## gas-phase reaction NbF5(OMe2) → NbF5 + Me2O
r2SCAN-D4//PBE0-D3(BJ) results
remark: not checked against measurements
bond dissociation enthalpy, ΔH_298: 91.6 kJ/mol

## TiN in Fm-3m, free-standing 0.64 nm thick (100) film, 3 atomic layers, with 5.6 N atoms/nm² adsorbed in an ordered layer on the top face, 300 K, current along [001]
PBEsol on rescaled r2SCAN geometries results
remark: not checked against measurements
conductance per unit width in the ballistic limit (Fermi energy shifted by -0.2 eV): 5.71 G₀/nm
conductance per unit width in the ballistic limit (Fermi energy shifted by -0.1 eV): 6.76 G₀/nm
conductance per unit width in the ballistic limit (Fermi energy shifted by +0.1 eV): 6.84 G₀/nm
conductance per unit width in the ballistic limit (Fermi energy shifted by +0.2 eV): 7.56 G₀/nm

## reaction Ru(EtCp)* → Ru(cyclo[C(CHCH3)CHCHCHCH])* + H* on Ru/Si-terminated CsCl-type RuSi(110)
r2SCAN+rVV10//rev-vdW-DF2 results
remark: the same calculation in rev-vdW-DF2 missed its lab check
forward activation barrier from the adsorbed reactant: 1.19 eV

## gas-phase dissociative ionization e⁻ + ZrCl3(NMe2) → ZrCl2(NMe2) + Cl⁺ + 2 e⁻
r2SCAN-D4//ωB97X-D3(BJ) results
remark: not checked against measurements
thermochemical reaction threshold ΔE(0 K): 18.05 eV

## gas-phase dissociative ionization e⁻ + GeH2(py) → GeH(py) + H⁺ + 2 e⁻, py: pyridine
ωB97M-V//ωB97X-D3(BJ) results
remark: not checked against measurements
thermochemical reaction threshold ΔE(0 K): 16.38 eV

## F-covered Mo(110) (0.9 F atoms per nm² on the terrace), etch step *MoF4 + *F → MoF5(g) (the Mo is an adatom, and takes F from the terrace), lateral cell area of 1.12 nm²
r2SCAN+rVV10 results
molybdenum-fluorine distance in the transition-state geometry, for the bond that forms: 2.47 Å
interatomic Mo-F distance in the activated complex (bond cleaved by the reaction): 3.63 Å
lower bound on the imaginary frequency of the transition state: 141 cm^-1

## NH3 on unpassivated, bare Pd(111), not dissociated, surface concentration 0.95E14 cm-2
vdW-DF2 results
shortest bond from adsorbate N to surface Pd: 2.24 Å

## amorphous InGaZnO4 generated with a cooling rate of 3 K/ps, In atom (bonded to 5 O and 1 H; to 5 O without the defect; 2.04 Å from the defect) at interstitial H (charge -1; as H on metal; nearest metals In at 1.9 Å, In at 2.0 Å, Ga at 2.7 Å, Ga at 2.8 Å and Zn at 3.0 Å)
r2SCAN results
remark: such values missed their lab check, which had only other elements; a learned potential made the glass; usually not the lowest form at this charge
C_Q (e²qQ/h) of ¹¹⁵In: 88 MHz
asymmetry parameter η of the electric field gradient tensor: 0.86

## Rh(211) with adsorbed CH3OH
r2SCAN+rVV10//rev-vdW-DF2 results
remark: the same calculation in rev-vdW-DF2 missed its lab check on binding energies; the slab's lower magnetic state isn't used
adsorption free energy in the harmonic approximation at 200 °C and 10 Pa: 0.18 eV
adsorption free energy in the harmonic approximation at 300 °C and 10 Pa: 0.41 eV
adsorption free energy in the harmonic approximation at 400 °C and 10 Pa: 0.63 eV

## aqueous-phase [Hg(OH)2(H2O)], T-shaped, singlet
B3LYP-D4/C-PCM with no outer waters results
Hg–OH bond length: 2.008 Å
Hg–O(H2O) bond length: 2.809 Å

## wurtzite BeO in P6_3mc, silicon substitutional on beryllium (SiBe)
HSE06 results
remark: a further charge may be stable
highest stable charge state: 2 e
q_min (lowest stable charge state): -4 e

## clean Cu(111), reaction Ru(tmm)(CO)3 → Ru(CO)3* + tmm* (Ru(tmm)(CO)3 = tricarbonyl(trimethylenemethane)ruthenium) at a full inhibitor layer of benzenethiol (bound by PhSH → C6H5S* + ½ H2; 5.4 per nm²), less one molecule per cell,, surface cell area 1.48 nm², p = 10 Pa
transition-state theory on r2SCAN+rVV10 results
remark: not checked against measurements; a lower path may exist; from a constrained structure, not a true saddle; includes a rearrangement of the surface; the final products' energy is unknown; the inhibitors move aside, over an unknown barrier; the top may be a constrained point on the way into the layer; with estimated vibrations
base-10 logarithm of the per-site net rate in s⁻¹ at 150 °C, assuming no competing reactions: -45.1
base-10 logarithm of the per-site net rate in s⁻¹ at 250 °C, assuming no competing reactions: -36.6
base-10 logarithm of the per-site net rate in s⁻¹ at 350 °C, assuming no competing reactions: -30.8

## gas-phase dissociative ionization e⁻ + In(EtCp)Me2 → In(EtCp)Me⁺ + CH3 + 2 e⁻
r2SCAN-D4//ωB97X-D3(BJ) results
remark: not checked against measurements
thermochemical reaction threshold ΔE(0 K): 8.07 eV

## first transition state in the aqueous cleavage of the Ga-O bond of Ga(OH)F(H2O)-OGa(OH)2(H2O) (a cluster model of Ga2O3) by H2O2 (keeping its O-O bond), 3 further explicit waters, etchant at 1 mol/L, a path on which the metal first binds the new group; at this point: Ga-O forms
B3LYP-D4/C-PCM results
distance between the central Ga and the leaving O: 1.866 Å
abs(ν_imag): 48 cm^-1
length of the forming Ga–O bond: 3.318 Å
angle between the forming bond and the leaving-group bond: 74 °

## zinc-blende InP in F-43m, Cu on In's site, in its lowest form at each charge
DD-r2SCAN results
acceptor ionization energy (0/-): 0.30 eV
pressure coefficient of ε(0/-1) − EV: -1 meV/GPa
rate of change with pressure of EC − ET for the (0/-1) level: 89 meV/GPa
lab value: InP (F-43m): defect level above the valence band 0.06 eV (for Cu, acceptor)

## gaseous Ni(EtCp), name: (ethylcyclopentadienyl)nickel
CCSD(T)//ωB97X-D3(BJ) results
remark: not checked against measurements
VEA: 0.73 eV

## clean Si(001)-2x1, reaction Si3H8(g) → SiH(SiH3)2* + H* (dissociative adsorption; SiH(SiH3)2 goes to the Ge atom and H to the Si atom) at neighbouring atoms of two dimers in one row (bare Si and bare Ge), 2.36 nm² slab cell
r2SCAN+rVV10 results
zero-point energy correction to the activation energy from the adsorbed state: -0.05 eV
ΔE_ZPE of the TS with respect to the separated reactants: -0.04 eV
zero-point correction to E_ads before reaction: 0.00 eV

## gaseous Zn(iPr), name: isopropylzinc
ωB97M-V//ωB97X-D3(BJ) results
remark: not checked against measurements
IE_v: 6.86 eV
AIE: 6.76 eV
VEA: 0.72 eV
adiabatic EA: 0.80 eV
vertical electron detachment energy of the anion: 0.86 eV

## amorphous Ga2O3, O atom (neighbours Ga at 1.92 Å (which has 5 O), Ga at 1.96 Å (3 O), Ga at 2.03 Å (5 O), Ga at 2.10 Å (5 O); 3.53 Å from the defect) at an O vacancy (charge 0; the missing O was bonded to 3 Ga; nearest metals Ga at 1.2 Å, Ga at 1.9 Å, Ga at 2.5 Å, Ga at 3.3 Å and Ga at 3.4 Å), 1 eV broadening, energy scale calibrated to ZnO's measured peak
r2SCAN with half a core hole results
remark: such values missed their lab check; a learned potential made the glass; includes a lasting rearrangement of the glass
O K-edge absorption onset at a cross section of 0.25 Mb: 532.66 eV
center of gravity of the O K-edge absorption from 528 to 548 eV: 539.60 eV
position of the 1st of 6 absorption peaks at the O K edge: 534.5 eV
energy of the 2nd of 6 peaks in the O K-edge XANES: 537.2 eV
E_peak (O K-edge absorption, peak 3 of 6): 539.1 eV
E_peak (O K-edge XAS, peak 4 of 6): 541.6 eV

## bare monoclinic HfO2(001), surface Hf atom (bonded to 6 O, and to Cl of the adsorbate; 1.1 Å below the adsorbate-free surface's top heavy atom) beside reacted SiMe3Cl (split into C3H9Si (on O) and Cl (on Hf)), coverage 0.95 per nm²
PBEsol ΔSCF on r2SCAN+rVV10 geometries results
remark: its lab check passed, but had no case like this; the surface is metastable, as it has a lower form; other products may be lower; less sure for a transition metal in a compound
hafnium 4f7/2 core-electron binding energy shift (ΔCEBE) from the same level in the substrate: -0.11 eV

## PtF6 + BH3 → PtHF5 + BH2F (gas-phase ligand exchange)
ωB97X-D3(BJ) results
length of the reacting Pt–F bond in the first reactant: 1.82 Å
Mayer bond order in reactant 1 of the Pt–F bond involved in the reaction: 0.93
Hirshfeld atomic charge on platinum in reactant 1: 1.05 e
second reactant's reacting B–H bond length: 1.20 Å
Mayer bond order (MBO) of the reactive B–H bond in the second reactant: 0.98
Hirshfeld charge at the B center of the second reactant: 0.18 e

## 180° wall between polar domains on the (11-20) plane of wurtzite GaN, inversion domain boundary running along the armchair direction
r2SCAN+rVV10 results
remark: not checked against measurements; small changes of the gap are unreliable
theoretical band gap Eg (of a single domain, on the supercell's k-mesh): 2.37 eV
theoretical band gap Eg (with the walls, on the supercell's k-mesh): 2.38 eV
ΔE_VBM relative to a single domain: 0.03 eV
CBM shift with respect to the single domain: 0.04 eV

## amorphous phase of In-Ga-Zn-O with 1:1:2 cation stoichiometry, H atom (of a hydroxyl; nearest O at 0.969 and 2.32 Å; its O has Ga at 2.04 Å (which has 5 O), Zn at 2.12 Å (4 O), Zn at 2.16 Å (4 O)) at interstitial H (charge -1; as a hydroxyl; nearest metals Ga at 2.3 Å, Zn at 2.4 Å, Zn at 2.5 Å, Zn at 2.5 Å and In at 3.1 Å)
HSE06 on r2SCAN geometries results
remark: such values missed their lab check, which had only other elements; a learned potential made the glass; it may ionize in a larger cell; metals trap two of the electrons, and in HSE06 such forms are almost never as stable as charge +1
C_Q(²H): 0.298 MHz
asymmetry parameter η of the electric field gradient tensor: 0.02

## 4H-SiC, magnesium–hydrogen complex (Mg_Si–H_i), 4H polytype, charge +1, spin 1, on the quasi-cubic site of Si, about Cs symmetry, nucleus: Si with 4 C at 1.86 to 1.88 Å, 1.86 Å from the atom with the most spin, mean of 2 alike
r2SCAN on HSE06 geometries results
Voronoi spin population of the atom: 0.003 electrons

## the reactant complex of the gas-phase oxidative addition Co(CO)3 + HCl → CoHCl(CO)3, doublet
r2SCAN-D4//ωB97X-D3(BJ) results
remark: not checked against measurements
298 K enthalpy referenced to the isolated reactants: -31.7 kJ/mol

## Al in Fm-3m, cleavage along the (310) plane, cleaved between atomic layers spaced 0.63 Å apart
r2SCAN results
dangling-bond density of the as-cut surface: 55.7 per nm²
elastic stiffness C′_33 (x′_3 along the plane normal): 148 GPa

## fcc Ir, manganese-vacancy complex (MnIr–VIr), in the lowest-lying minimum on its diffusion path
RPBE results
remark: a rival form or path lies close; the same calculation in PBEsol missed its lab check
Ω_rel: -6.6 Å^3

## amorphous SiO2 with 4.1×10¹⁴ OH/cm², reaction [C11H19O2]* + HfCp(NMe2)3 → NMe2* + [C11H19O2]Hf(C5H5)(NMe2)2* (HfCp(NMe2)3 = (cyclopentadienyl)tris(dimethylamido)hafnium) at a full inhibitor layer of 2,2,6,6-tetramethyl-3,5-heptanedione (enol) (bound by Hthd + OH* → C11H19O2* + H2O; 1.4 per nm²), less one molecule per cell,, lateral cell area: 1.45 nm²
r2SCAN+rVV10 results
remark: not checked against measurements; an unconfirmed saddle; one patch of a glass that a learned potential made; the slab has a lower form
transition-state energy relative to the separated reactants: 1.73 eV
ΔE‡ (from the adsorbed state): 2.78 eV

## gas-phase dissociative electron attachment e⁻ + GaMeCl → GaCl + CH3⁻
ωB97M-V//ωB97X-D3(BJ) results
remark: not checked against measurements
thermochemical reaction threshold ΔE(0 K): 0.75 eV

## decomposition of chemisorbed or physisorbed CH3N(CH3)CH2CN(CH2)CH3 to surface-bound CH3N(CH3)CH2CN(CH)CH3 and H on Al/Co-terminated CoAl(110)
RPBE//rev-vdW-DF2 results
forward activation barrier from the adsorbed reactant: 0.42 eV

## Pt_Ni defect 4.2 Å beneath the Al/Ni-terminated (110) surface of NiAl
rev-vdW-DF2 results
remark: this method missed its lab check on pure metals
substitution energy of Pt for Ni relative to solid Pt and ferromagnetic bulk Ni: -0.45 eV

## Ru(0001), with a quarter layer of O in hcp hollows (2×2), Hf atom (bonded to H and 12 C) of intact adsorbed HfCp2Me2, coverage 0.99 per nm²
r2SCAN+rVV10 results
remark: at best metastable, as a reacted form is lower
d_Hf-H: 2.23 Å
shortest Hf–C bond: 2.24 Å
Hf-C bond length (max): 2.53 Å
vertical distance above the highest heavy atom of the adsorbate-free surface: 3.3 Å